DFT results

formula, space group, system, functional, remark, CBM effective mass [m0]
TiSiO4 (titanium orthosilicate), "P-6m2, hexagonal", "+3% uniaxial strain along [1-100], other dimensions held", LDA, doubtful, 6.77
h-BN, P63/mmc, "+2% biaxial strain in the (0001) plane, other dimensions held", LDA, -, 0.49
LuYSc2O6, "P4/mmm, tetragonal", -, PW91, -, 0.54
BiNbO4, Cmmm, -, r²SCAN, -, 0.60